Computed values

We ran PBEsol on hexagonal tungsten monocarbide and found that its minimum optical phonon frequency ω_min at the Γ point (imaginary modes negative) is 590.0 cm⁻¹.

We ran SevenNet-0 (machine-learned potential) on MgZnSiSe₄ (C2/m) and found that its minimum optical phonon frequency ω_min at the Γ point (imaginary modes negative) is -84.83 cm⁻¹.

When CdHgCl4 (P-4m2) is calculated with PET-OMat-S+D3(BJ) (machine-learned potential), the minimum optical phonon frequency ω_min at the Γ point (imaginary modes negative) is 24.61 cm⁻¹.

When ScAl₃N₄ (Pm3̄m) (external pressure of 12 GPa) is calculated with PW91, the minimum optical phonon frequency ω_min at the Γ point (imaginary modes negative) is 261.8 cm⁻¹, the orientationally averaged electronic relative permittivity εr,∞ is 6.444, the long-wavelength index of refraction (isotropic average) is 2.538 and the linear birefringence (e-ray index minus o-ray index) is 0.000.